Calculated properties

| formula | space group | system | method | remark | result | observed |
|---|---|---|---|---|---|---|
| MgAl2Ta2O9 | Cc | (010) slab | r²SCAN | - | specific surface energy 1.70 J/m2 | - |
| LaCu2CmO4 | R-3m | temperature: 300, grain: 50 | HSE | without scattering by spins | lattice contribution to the thermal conductivity at 300 K, maximum over all directions (Boltzmann transport, HSE06) 13.61 W m⁻¹ K⁻¹; average isotopically pure lattice thermal conductivity at 300 K (BTE, HSE06) 10.67 W m⁻¹ K⁻¹; HSE06 lattice thermal conductivity in the a direction at 300 K from the phonon BTE 9.17 W m⁻¹ K⁻¹; κ_lat along the b axis at 300 K from the phonon Boltzmann equation in HSE06 9.17 W m⁻¹ K⁻¹; c-axis lattice thermal conductivity at 300 K from the Boltzmann transport equation with HSE06 13.61 W m⁻¹ K⁻¹ | - |
| NaCuO2 (sodium cuprate(III)) | Cmcm | temperature: 300 | Boltzmann equation in r2SCAN+U | - | average lattice thermal conductivity at 300 K from the Boltzmann transport equation with r2SCAN+U 8.18 W m⁻¹ K⁻¹; smallest principal value of the r2SCAN+U lattice thermal conductivity tensor at 300 K 3.65 W m⁻¹ K⁻¹; ratio of the largest to the smallest principal lattice thermal conductivity at 300 K in r2SCAN with a Hubbard U correction 4.5; mean phonon Γ/ω (r2SCAN+U, 300 K) 2.7 %; off-diagonal share of the phonon thermal conductivity at 300 K in an r2SCAN+U BTE calculation 5.18 % | - |
| ReAl2Sn | P21/c | - | r²SCAN | - | bulk modulus B 121 GPa | - |
| MgTi3N4 | I4/mmm | - | r²SCAN | - | principal plasma energy ratio ħω_p,mid/ħω_p,max 1; integrated solar absorptance A_sol of an optically flat surface 47 %; visible light transmittance of a film 10 nm thick 68 %; localized surface plasmon resonance quality factor −ε_1/ε_2 at 633 nm 0.01; reflectance (633 nm) 24 %; 633 nm reflectivity contrast between light polarizations 25 points | - |
| AgAsS | Pnma | - | HSE | - | computed bandgap energy 0.60 eV | - |
| Ga4Al3Ge14P7 | Pmm2 | temperature: 300 | HSE | - | lattice contribution to the thermal conductivity at 300 K, maximum over all directions (Boltzmann transport, HSE06) 33.63 W m⁻¹ K⁻¹; average isotopically pure lattice thermal conductivity at 300 K (BTE, HSE06) 27.98 W m⁻¹ K⁻¹; Γ_4ph/Γ_total of heat-carrying modes (300 K, BTE, HSE06) 6.0 %; Λ at κ_cum/κ_L = 0.5 (HSE06 phonon BTE, 300 K) 447.0 nm; HSE06 lattice thermal conductivity in the a direction at 300 K from the phonon BTE 33.63 W m⁻¹ K⁻¹; κ_lat along the b axis at 300 K from the phonon Boltzmann equation in HSE06 19.98 W m⁻¹ K⁻¹ | - |
| Li2NiHfO4 | P2/m | - | r2SCAN+U | - | atomic volume 9.8 Å^3/atom | - |
| Co2Pt | Cmcm | (010) surface | r²SCAN | - | specific surface energy 1.95 J/m2 | - |
| Ir4TeSe5 | P21212 | - | r2SCAN+rVV10 | - | magnetization M 0.00 μB/atom | - |
| FeCo2Ni3Pt3 | Pmmm | - | r²SCAN | - | magnetization M 1.23 μB/atom | - |
| NdZn3Sn | I4mm | - | r²SCAN | 4f moments left out | magnetization M 0.00 μB/atom | - |
| Ca7MgPd | F-43m | - | r²SCAN | - | bulk modulus B 21 GPa | - |
| Ga5Al5Sb8As2 | P2 | - | r2SCANh | - | computed smallest direct band-gap energy E_g,dir 1.67 eV; computed E_g (with SOC) 1.37 eV; theoretical density 4.84 g cm⁻³; E_hull (compound itself excluded from the hull) 30 meV/atom | - |
| Ag2CoSnS4 | I-4 | temperature: 300 | Boltzmann equation in r2SCAN+rVV10 | - | mean relative phonon linewidth at 300 K (dispersion-corrected r2SCAN) 3.2 %; fractional contribution of intermode tunnelling to κ_ph at T = 300 K from the phonon Boltzmann equation in r2SCAN 11.24 % | - |
| CsIn5(TeO3)4I4Br4 | P1 | - | r²SCAN | - | bulk modulus B 15 GPa | - |
| SnTe (tin monotelluride) | P63mc | - | r2SCAN+rVV10 | - | formation energy -0.09 eV/atom | SnTe (Fm-3m): formation enthalpy -61.3 kJ/mol (298 K) |
| Cs2Se2S | Pmc21 | (103) slab | r²SCAN | - | specific surface energy 0.12 J/m2 | - |
| Ho13Cr5Sb6O42 | P1 | - | r2SCAN+U | 4f levels left out | computed bandgap energy 2.57 eV | - |
| ScGeTe | P4/nmm | - | r2SCAN+rVV10 | - | bulk modulus B 71 GPa | - |
| Rb2ZnGeTe4 | C2/c | - | r2SCAN+rVV10 | - | computed bandgap energy 0.75 eV | - |
| MnTiO4 | Pmc21 | - | r2SCAN+U | - | theoretical density 4.29 g cm⁻³; E_hull (compound itself excluded from the hull) 46 meV/atom | - |
| zircon-type scandium orthoarsenate | I41/amd | - | r²SCAN | - | magnetization M 0.00 μB/atom | - |
| Be2Mn2Al3Rh5Se16 | P2/m | - | r²SCAN | - | bulk modulus B 86 GPa | - |
| rutile hafnium dioxide | P42/mnm | - | r2SCAN, without spin-orbit coupling, over all directions | - | electron effective mass 0.90 m₀ | - |
| Cu4BeZn3 | P4/mmm | - | r²SCAN | - | theoretical density 8.14 g cm⁻³; E_hull (compound itself excluded from the hull) 7 meV/atom; E_coh per atom 3.07 eV/atom; DOS(E_F) 0.23 per eV per atom | - |
| NbV3O4(PO4)4 | Pm | - | r2SCAN+U | - | magnetization M 0.00 μB/atom | - |
| YGa2 | P6/mmm | - | r2SCAN, from the Fermi surface | - | mean plasma frequency 4.78 eV | - |
| YTaOsPtSb2 | Pmn21 | - | r²SCAN | - | formation energy -0.78 eV/atom | - |
| Cd2PI | I-42d | (101) slab | r2SCAN+rVV10 | - | specific surface energy 0.40 J/m2 | - |
| Be2AlAsSe2 | Cmc21 | - | HSE | - | computed bandgap energy 3.15 eV | - |
| Ti2Ge | I4/mmm | - | GGA-PBEsol | - | formation energy -0.65 eV/atom | - |